DFT results

When Li2BaCd2Ge2 (space group R-3m) is calculated with OFR2, the average DOS within approximately ±0.2 eV of the Fermi level is 0.254 states/eV per atom.
We ran SCAN+rVV10 on Hf3NbC2N2 (space group R3m, no. 160) and found that its average DOS within approximately ±0.2 eV of the Fermi level is 0.271 states/eV per atom.
When Hf5AlRh4 (space group P4/mmm, no. 123) is calculated with r²SCAN, the average DOS within approximately ±0.2 eV of the Fermi level is 0.753 states/eV per atom.
When Al2V3Mo2 (space group C2/m, no. 12) (with the lattice vectors of Hf2V3Mo2) is calculated with GGA-PBEsol, the average DOS within approximately ±0.2 eV of the Fermi level is 0.793 states/eV per atom.
We ran BEEF-vdW on Mn2Ir (space group C2/m, no. 12) (P = 6 GPa) and found that its average DOS within approximately ±0.2 eV of the Fermi level is 1.009 states/eV per atom.
When CaLaFe4Pb4 (space group P4/mmm, no. 123) is calculated with PBEsol+SOC, the average DOS within approximately ±0.2 eV of the Fermi level is 0.793 states/eV per atom, the largest atomic spin magnetic moment is 2.727 μB and the largest orbital moment magnitude on any atom is 0.143 μB.
We ran r²SCAN on ordered Ta0.5Nb0.5CrCo (space group Imm2, no. 44) and found that its average DOS within approximately ±0.2 eV of the Fermi level is 1.251 states/eV per atom.
When Ca8Co (space group Fm-3m, no. 225) ([110] axis strained by +1.5%, remaining dimensions unchanged) is calculated with HSE (remark: doubtful), the average DOS within approximately ±0.2 eV of the Fermi level is 0.589 states/eV per atom.
We ran DFT-LDA on Hf5Au3 (space group P4/mmm) and found that its average DOS within approximately ±0.2 eV of the Fermi level is 0.725 states/eV per atom.
When Al5N3PBi (space group R3m, no. 160) is calculated with OFR2, the average DOS within approximately ±0.2 eV of the Fermi level is 0.167 states/eV per atom.
We ran r²SCAN on Nb3In (space group Pm-3n, no. 223) (uniaxial strain ε = +1.5% along [110]) and found that its average DOS within approximately ±0.2 eV of the Fermi level is 1.375 states/eV per atom, its ΔE vs. the undeformed cell is -1.381 meV atom⁻¹ and its σ (uniaxial, tension positive) is -0.667 GPa.
When Y2Pt3Pd3 (space group Pmmm, no. 47) ((001) biaxial strain, ε = +3%) is calculated with GGA-PBEsol, the average DOS within approximately ±0.2 eV of the Fermi level is 0.714 states/eV per atom, the ΔE vs. the undeformed cell is 15.60 meV atom⁻¹ and the direction-averaged in-plane stress σip (positive for tension) is 4.878 GPa.
When Co2Pb3 (space group P-3m1, no. 164) is calculated with GAM (remark: doubtful: it relaxed to a cell whose proportions differ from the given one's by over 8%), the average DOS within approximately ±0.2 eV of the Fermi level is 1.443 states/eV per atom, the spin polarisation near the Fermi level is -62.95 % and the largest atomic spin magnetic moment is 1.478 μB.
We ran GGA-PBEsol on Hg3GeS2Se2 (space group Cmmm) (on the lattice of Pb3GeS2Se2) and found that its average DOS within approximately ±0.2 eV of the Fermi level is 0.389 states/eV per atom.
When ordered Hf0.5Zr0.5Co2 (space group F-43m, no. 216) is calculated with optB86b-vdW, the average DOS within approximately ±0.2 eV of the Fermi level is 1.303 states/eV per atom.
When TiCo3Al5 (space group Imm2, no. 44) (with the lattice vectors of TiPt3Al5) is calculated with OFR2, the average DOS within approximately ±0.2 eV of the Fermi level is 0.858 states/eV per atom.